DFT results

VRu2Zn [Fm-3m], neutral Zn-on-V antisite, 32-atom cell, from the pure elements / PET-MAD-S 1.6 (machine-learned potential) / E$_{f}$ 2.19 eV
Hf$_{4}$MoC$_{3}$N$_{2}$ [R$\bar{3}$m, rhombohedral], neutral carbon vacancy (VC) (next to 6 Hf), 30-atom cell, from the pure elements / PBEsol / E$_{f}$ 2.15 eV
CaCuIn4 [P21/m], neutral Cu vacancy, 24-atom cell, from the pure elements / HSE06 (remark: doubtful: it includes the strain energy of another functional's geometry) / E$_{f}$ 0.29 eV
TiCu2Al3 [Pm], neutral Cu vacancy (9-fold site), 24-atom cell, from the pure elements / PET-MAD-S 1.6 (machine-learned potential) / E$_{f}$ 0.74 eV
Ca$_{5}$Zn$_{2}$Al [Fmmm, orthorhombic], neutral aluminum antisite on the zinc site (AlZn), 32-atom cell, from the pure elements / r2SCAN / E$_{f}$ 0.14 eV
elpasolite-type K2LiFeF6 [Fm-3m], neutral Li vacancy, 40-atom cell, from the pure elements / r2SCAN (remark: doubtful) / E$_{f}$ 5.84 eV
HfZrPd$_{4}$In$_{2}$ [P$\bar{6}$m2, hexagonal], neutral palladium vacancy (VPd) (next to 3 Hf, 3 In, 4 Pd and 1 Zr), 32-atom cell, from the pure elements / r2SCAN / E$_{f}$ 1.19 eV
Ge$_{6}$C [R3m, rhombohedral], neutral germanium vacancy (VGe) (site 8 of 12), 42-atom cell, C-rich / r2SCAN / E$_{f}$ 2.52 eV
PbZrO$_{3}$ [Imma, orthorhombic], neutral native oxygen interstitial (O$_{i}$), 30-atom cell, from the pure elements / MACE-MPA-0 (machine-learned potential) / E$_{f}$ 1.90 eV
VCrB2 [Amm2], neutral B vacancy (site 2 of 2), 28-atom cell, from the pure elements / r2SCAN / E$_{f}$ 2.16 eV
Ti$_{4}$InSbN$_{2}$ [P$\bar{6}$m2, hexagonal], neutral indium antisite on the antimony site (InSb), 32-atom cell, from the pure elements / r2SCAN+D3(BJ) / E$_{f}$ 0.02 eV
Mg$_{5}$Ni [P$\bar{6}$2m, hexagonal], neutral magnesium vacancy (VMg) (next to 9 Mg and 3 Ni), 36-atom cell, Ni-rich / SCAN (remark: doubtful: it includes the strain energy of another functional's geometry) / E$_{f}$ 1.17 eV
Cd2Zn4SeTe5 [P1], neutral Te vacancy (site 5 of 5), 24-atom cell, from the pure elements / PET-OMAD-S (machine-learned potential) / E$_{f}$ 2.51 eV
Mg$_{2}$Zn$_{4}$SeTe$_{5}$ [P3m1, trigonal], neutral tellurium vacancy (VTe) (site 4 of 5), 36-atom cell, from the pure elements / r2SCAN / E$_{f}$ 3.50 eV
Ti$_{3}$SiO$_{8}$ [Pm, monoclinic], neutral native silicon interstitial (Si$_{i}$), 24-atom cell, from the pure elements / HSE06 (remark: doubtful: it includes the strain energy of another functional's geometry) / E$_{f}$ 3.03 eV
TiMo$_{2}$Si$_{2}$C$_{5}$ [R3m, rhombohedral], neutral titanium vacancy (VTi), 40-atom cell, from the pure elements / rev-vdW-DF2 (remark: doubtful: it includes the strain energy of another functional's geometry) / E$_{f}$ 5.16 eV
Ba$_{2}$CaBiO$_{6}$ [R$\bar{3}$, rhombohedral], neutral oxygen vacancy (VO), 30-atom cell, from the pure elements / HSE06 (remark: doubtful: it includes the strain energy of another functional's geometry) / E$_{f}$ -2.41 eV
CuInTe2 [Pmn21], neutral Cu-on-Te antisite (next to 3 Cu and 1 In), 32-atom cell, from the pure elements / r2SCAN (remark: doubtful: a label or description may not fit the structure that was computed) / E$_{f}$ 2.05 eV
Hf$_{8}$CN$_{7}$ [P2/m, monoclinic], neutral nitrogen vacancy (VN) (site 3 of 5), 32-atom cell, from the pure elements / OFR2 (remark: doubtful: it includes the strain energy of another functional's geometry) / E$_{f}$ 3.93 eV
K2PbSeTe [P21/m], neutral Te-on-Se antisite, 40-atom cell, from the pure elements / r2SCAN+rVV10 / E$_{f}$ 0.52 eV
Ta$_{3}$Cr$_{8}$Ga [P3m1, trigonal], neutral chromium vacancy (VCr) (site 2 of 4), 36-atom cell, from the pure elements / MACE-MPA-0 (machine-learned potential) / E$_{f}$ 1.67 eV
Mg3Zn8Ga [Cm], neutral Zn vacancy (site 4 of 6), 36-atom cell, from the pure elements / HSE06 (remark: doubtful: it includes the strain energy of another functional's geometry) / E$_{f}$ 0.14 eV
TaNi7 [P-6m2], neutral N interstitial, 24-atom cell, Ta-rich / SG4 (remark: doubtful: it includes the strain energy of another functional's geometry) / E$_{f}$ 0.23 eV
Zr$_{2}$Ti$_{3}$NbN$_{6}$ [P3m1, trigonal], neutral niobium antisite on the zirconium site (NbZr) (site 2 of 2), 48-atom cell, from the pure elements / HSE06 (remark: doubtful: it includes the strain energy of another functional's geometry) / E$_{f}$ 1.24 eV